Simulation summary

With PET-MAD-S 1.6 (machine-learned potential), we obtain for Ga2Al2N3P (space group R3m, #160) a polycrystalline shear modulus in the Voigt-Reuss-Hill approximation of 80.28 GPa, an E_VRH of 206.4 GPa, an elastic tensor component C11 of 270.4 GPa, an elastic tensor component C12 of 104.6 GPa, an elastic tensor component C13 of 88.17 GPa and an elastic tensor component C33 of 345.9 GPa.

With LDA, we obtain for ordered Ta0.5Nb0.5As (space group Imm2, #44) a polycrystalline shear modulus in the Voigt-Reuss-Hill approximation of 100.6 GPa, an E_VRH of 256.8 GPa, a VRH Poisson's ratio of 0.277, a longitudinal wave velocity of the polycrystalline aggregate of 5.601 km s⁻¹, a polycrystalline transverse sound velocity of 3.112 km s⁻¹ and a θ_D^el of 401.8 K.

With r2SCAN, we obtain for LuVN2 (space group P63/mmc) (on the lattice of LuNbN2) a polycrystalline shear modulus in the Voigt-Reuss-Hill approximation of 120.8 GPa, an E_VRH of 288.9 GPa, an elastic tensor component C11 of 320.9 GPa, an elastic tensor component C12 of 93.35 GPa, an elastic tensor component C13 of 38.49 GPa and an elastic tensor component C33 of 446.6 GPa.

With SevenNet-l3i5 (machine-learned potential), we obtain for RuFe2Al3 (space group P4/mmm, #123) a polycrystalline shear modulus in the Voigt-Reuss-Hill approximation of 92.67 GPa, an E_VRH of 238.4 GPa, an elastic tensor component C11 of 273.8 GPa, an elastic tensor component C12 of 134.4 GPa, an elastic tensor component C13 of 134.9 GPa and an elastic tensor component C33 of 321.4 GPa.

With MACE-MPA-0 (machine-learned potential), we obtain for ScNbMnFe (space group P-43m, #215) a polycrystalline shear modulus in the Voigt-Reuss-Hill approximation of 58.37 GPa, an E_VRH of 150.8 GPa, a highest Gamma-point phonon wavenumber of the calculated cell of 234.5 1/cm, an energy relative to the ordered F-43m structure of 1.791 meV/atom, a VRH Poisson's ratio of 0.292 and a longitudinal wave velocity of the polycrystalline aggregate of 5.381 km s⁻¹.

Calculations on Cr4N3 (space group I4/mmm, #139) with SevenNet-0 (machine-learned potential) yield a polycrystalline shear modulus in the Voigt-Reuss-Hill approximation of 73.52 GPa, an E_VRH of 202.4 GPa, an elastic tensor component C11 of 538.5 GPa, an elastic tensor component C12 of 196.3 GPa, an elastic tensor component C13 of 173.5 GPa and an elastic tensor component C33 of 356.7 GPa.

With SevenNet-0 (machine-learned potential), we obtain for Ir2CuAl4 (space group R-3m, #166) a polycrystalline shear modulus in the Voigt-Reuss-Hill approximation of 25.87 GPa, an E_VRH of 73.96 GPa, an elastic tensor component C11 of 228.7 GPa, an elastic tensor component C12 of 164.4 GPa, an elastic tensor component C13 of 146.7 GPa and an elastic tensor component C33 of 203.0 GPa.

Calculations on CoFe7B4 (space group Amm2) with PET-OMat-S (machine-learned potential) yield a polycrystalline shear modulus in the Voigt-Reuss-Hill approximation of 123.7 GPa, an E_VRH of 315.1 GPa, a VRH Poisson's ratio of 0.274, a longitudinal wave velocity of the polycrystalline aggregate of 7.232 km s⁻¹, a polycrystalline transverse sound velocity of 4.036 km s⁻¹ and a θ_D^el of 643.5 K.

With r2SCAN, we obtain for TlIrS2 (space group P6_3/mmc, #194) (constrained to the CsIrS2 lattice) a polycrystalline shear modulus in the Voigt-Reuss-Hill approximation of 20.86 GPa, an E_VRH of 54.66 GPa, an elastic tensor component C11 of 127.9 GPa, an elastic tensor component C12 of 33.78 GPa, an elastic tensor component C13 of 29.73 GPa and an elastic tensor component C33 of 45.55 GPa.

Calculations on SrC4O4 (space group I41/amd) with MACE-MPA-0 (machine-learned potential) yield a polycrystalline shear modulus in the Voigt-Reuss-Hill approximation of 15.09 GPa, an E_VRH of 40.97 GPa, an elastic tensor component C11 of 73.34 GPa, an elastic tensor component C12 of 15.38 GPa, an elastic tensor component C13 of 30.43 GPa and an elastic tensor component C33 of 177.8 GPa.

Calculations on elemental selenium (Se) (space group P2_1, #4) with LDA (remark: doubtful) yield a polycrystalline shear modulus in the Voigt-Reuss-Hill approximation of 16.84 GPa, an E_VRH of 39.75 GPa, a VRH Poisson's ratio of 0.180 and a harmonic average of the effective mass of holes over crystal directions of 0.390 m_e. As measured, Se (amorphous) has a shear modulus of 3.74 GPa (glass, listed for glass transition range), a Young's modulus of 10 GPa and a Poisson's ratio of 0.33. As measured, Se (trigonal, P3121) has a hole mass of 1.4 m_e (density-of-states).

Calculations on GaAl4BP6 (space group P3m1, #156) (constrained to the GaAl4BAs6 lattice) with r2SCAN yield a polycrystalline shear modulus in the Voigt-Reuss-Hill approximation of 46.37 GPa, an E_VRH of 109.2 GPa, an elastic tensor component C11 of 114.3 GPa, an elastic tensor component C12 of 34.47 GPa and an elastic tensor component C13 of 15.23 GPa.